Simulation summary

Q: What does LDA give for Cl7 Nb3 Te1 (space group P-3m1)?
A: The conduction-band effective mass is 3.94 m_e.

In experiments on MnAl (τ, P4/mmm), the ordered moment is 1.94 μB (for Mn).
Q: What does HSE06 give for manganese aluminum (MnAl) (space group Pm-3m)?
A: The DOS within ~0.4 eV of E_F is 0.328 states/eV per atom, the degree of spin polarisation around E_F is -56.40 % and the largest on-site spin moment is 3.900 μ_B.

Task: estimate the r2SCAN result for the (100) face of Bi1 Lu1 O4 (space group P21/c) (7.6 Å film).
Answer: ionisation energy 5.89 eV

Task: estimate the r2SCAN result for Y_La in La1 Pd1 Si1 (space group P213) (1 in 8).
Answer: substitutional energy 0.12 eV

Q: What does HSE06 give for Cl substituting for F (site 4 of 5) in NaZr2VF11 (space group C2/m) (1 in 22)?
A: The calculated largest gap near E_F is 3.364 eV, the calculated energy separation between the highest filled and lowest empty states is 2.838 eV, the total spin magnetic moment of the cell is 6 μ_B and the largest on-site spin moment is 2.441 μ_B.

Q: What does r2SCAN give for Au4 Cu2 Li3 (space group C2/m)?
A: The calculated band gap E_g is 0.00 eV.

Task: estimate the N12 result for the (110) face of In2 Mg1 Sr3 (space group P4/mmm) (8.6 Å film) (remark: doubtful: it includes the strain energy of another functional's geometry).
Answer: surface energy per unit area 0.61 J/m^2

Q: What does LDA give for the (11-20) surface of Mg4Ag3Sn (space group R-3m) (9.5 Å film)?
A: The workfunction is 3.89 eV.

Q: What does rev-vdW-DF2 give for Sb_Se in Cd5 Mg1 S5 Se1 (space group P3m1) (1 in 4) (remark: doubtful: the moment doesn't fit the electron count, so bands are partly filled on this k-mesh)?
A: The calculated energy separation between the highest filled and lowest empty states is 0.000 eV.

Task: estimate the mBEEF result for the (11-20) face of Ca1 Rh1 Sb2 (space group R3m) (4.3 Å film).
Answer: DOS within ~0.2 eV of E_F 0.822 states/eV per atom

Q: What does vdW-DF2 give for a (0001) film of vanadium (V) (about 11 Å thick, with Nb for the outermost V)?
A: The DOS within ~0.2 eV of E_F is 1.593 states/eV per atom.

Q: What does rVV10 give for V_F^{0} (next to 1 In and 1 Ni) in Ag2 F8 In1 Ni1 (space group P2/m) (24-atom cell)?
A: The DOS within ~0.4 eV of E_F is 0.418 states/eV per atom, the degree of spin polarisation around E_F is -6.79 %, the total spin magnetic moment of the cell is 3.72 μ_B and the largest on-site spin moment is 1.682 μ_B.

Task: estimate the PBEsol result for Ga substituting for Mg in akimotoite (MgSiO3) (space group R-3) (1 in 14) (remark: doubtful: the cell isn't fully relaxed).
Answer: total spin magnetic moment of the cell 1 μ_B and largest on-site spin moment 0.252 μ_B

Q: What does PBEsol give for Ca2 N1 Sb1 Zn1 (space group P21/m)?
A: The V/N is 21.1 Å^3/atom.

Q: What does r2SCAN give for TiIr2Ga (space group I4/mmm)?
A: The V/N is 14.3 Å^3/atom.

Q: What does HSE06 give for the (0001) surface of Ta4Nb3 (space group R-3m) (13.2 Å film)?
A: The workfunction is 3.93 eV.

Q: What does r²SCAN+D3(BJ) give for a neutral Te vacancy (site 4 of 6) in HfZrPtTe6 (space group P3m1) (36-atom cell)?
A: The DOS within ~0.4 eV of E_F is 0.301 states/eV per atom.

Task: estimate the HISS result for F6 Sr1 V1 Zn1 (space group P312).
Answer: net magnetic moment μ 0.33 μB/atom

Q: What does PBEsol give for Pt2Cu5 (space group C2/c)?
A: The bulk modulus B_0 is 199 GPa.

Q: What does HSE06 give for Hf_Nb in Mo1 Nb1 P3 Ta1 (space group Amm2) (1 in 5)?
A: The substitutional energy is -0.15 eV.

Q: What does r2SCAN give for the (100) face of In1 Mg1 Zr2 (space group I4/mmm) (6.5 Å film)?
A: The average nearest-neighbour interatomic distance is 3.050 angstrom, the vertical distance between the film's topmost and bottommost nuclei is 4.530 angstrom and the closest atom–atom distance is 2.987 angstrom.

Q: What does PBEsol give for the (11-20) face of Co3 Ni1 Pd3 (space group R3m) (3.9 Å film)?
A: The net magnetic moment μ is 1.08 μB/atom.

Q: What does r²SCAN+rVV10 give for Al_Mg (site 1 of 3) in Ga2 Mg6 Sr1 (space group P4/mmm) (1 in 24)?
A: The DOS within ~0.4 eV of E_F is 0.359 states/eV per atom.

Q: What does PET-OMAD-S (machine-learned potential) give for Be1 P2 Sr2 (space group Cmc21)?
A: The ΔE_f is -0.92 eV/atom.

Q: What does HSE06 give for the (001) face of Fe8 Sn1 (space group I4/mmm) (7.1 Å film)?
A: The DOS within ~0.2 eV of E_F is 0.293 states/eV per atom, the degree of spin polarisation around E_F is -20.80 % and the largest on-site spin moment is 3.215 μ_B.

Q: What does PBEsol give for the (101) face of B1 Mg2 Pd2 Pt4 (space group I4/mmm) (13.9 Å film)?
A: The surface energy per unit area is 1.84 J/m^2.

Q: What does r2SCAN give for praseodymium aluminate (PrAlO3) (space group R-3c)?
A: The calculated band gap E_g is 0.46 eV.

Task: estimate the r²SCAN+SOC result for Cu1 La1 Mg1 Zn1 (space group F-43m).
Answer: DOS within ~0.4 eV of E_F 0.526 states/eV per atom

Task: estimate the PBEsol+D3 result for Ga_As^{0} (next to 2 Al and 2 Ga) in Al3 As7 Ga4 (space group R3) (56-atom cell, from the pure elements) (remark: doubtful: it includes the strain energy of another functional's geometry).
Answer: defect formation enthalpy ΔH_f 2.54 eV

Task: estimate the HSE06 result for At2 Bi3 Li1 O4 (space group Amm2).
Answer: calculated band gap E_g 1.79 eV

Task: estimate the HSE06 result for the (001) surface of MnAsSe (space group P21/c) (8.0 Å film).
Answer: DOS within ~0.2 eV of E_F 0.308 states/eV per atom, degree of spin polarisation around E_F -11.57 % and largest on-site spin moment 3.739 μ_B

Task: estimate the r2SCAN result for Ga1 Ir7 (space group Fm-3m).
Answer: a-axis length 7.683 angstrom